When Nb₆ZrV₂Cr₃ (space group Cmmm, orthorhombic) is calculated with PBEsol, the mean distance from Zr to its 8 nearest neighbours is 2.802 Å. We ran r2SCAN+D3(BJ) on TiBr₂Cl (space group Ama2, orthorhombic) and found that its formation energy is -1.73 eV/atom. When BaSrNCl (space group R3m) is calculated with r²SCAN, the lattice constant a is 3.979 Å and the lattice constant c is 22.12 Å. When Hg₄TeSO₈ (space group P2, monoclinic) is calculated with r2SCAN+D3(BJ), the mean distance from S to its 4 nearest neighbours is 1.484 Å and the mean distance from Te to its 4 nearest neighbours is 1.829 Å. When the (11-20) surface of Ge3Si2C (space group P3m1) (7.3 Å film) is calculated with PBEsol, the surface energy is 0.60 J/m2. We ran EV93 on the (1 0 0) face of BaMgBiH (space group P4/nmm, tetragonal) (7.1 Å thick film) and found that its electron affinity is 2.35 eV. When Ba₄CaAg (space group P4/mmm, tetragonal) is calculated with r²SCAN, the density of states within about 0.2 eV of the Fermi level is 1.227 states/eV per atom. We ran HSE06 on a neutral Al-site vacancy (next to 6 Al and 6 Nb) in Nb₃WAl₂C₂ (space group P3m1, trigonal) (32-atom supercell, referenced to the pure elements) (remark: doubtful: it includes the strain energy of another functional's geometry) and found that its formation energy is 3.44 eV. We ran r²SCAN on Cs₄AsP₅ (space group Cm, monoclinic) and found that its mean electron effective mass is 0.60 m_e. We ran vdW-DF-cx on the (0 0 1) face of IrSbTe (space group P2₁3, cubic) (6.4 Å thick film) and found that its ionization energy is 4.87 eV. We ran mBEEF on BiSb₅SeTe₈ (space group Cm, monoclinic) and found that its calculated smallest direct gap is 0.337 eV. We ran DD-RSH-CAM on K3SiTe3 (space group C2/m) and found that its calculated widest gap near the Fermi level is 3.277 eV and its calculated gap between filled and empty levels is 3.277 eV. When Y₃Rh₂ZnAu₂ (space group Ama2, orthorhombic) is calculated with r²SCAN, the density is 9.399 g/cm³, the mean distance to the nearest neighbour is 2.734 Å, the lattice constant a is 7.498 Å, the lattice constant b is 12.27 Å, the lattice constant c is 7.161 Å and the mean distance from Au to its 10 nearest neighbours is 3.037 Å. When the (1 0 0) face of Cs₂NiH₄ (space group I4/mmm, tetragonal) (9.1 Å thick film) is calculated with LDA, the surface energy is 0.28 J/m2. We ran r²SCAN on a neutral Zn-on-Si antisite in SrCaZn2Si2 (space group P-3m1) (24-atom cell, from the pure elements) and found that its formation energy is 1.17 eV. When Ca incorporated on the Gd sublattice in gadolinium titanate pyrochlore (substitution level 1/8) is calculated with HSE06, the net spin moment of the cell is 48 μB and the largest spin moment on one atom is 6.840 μB.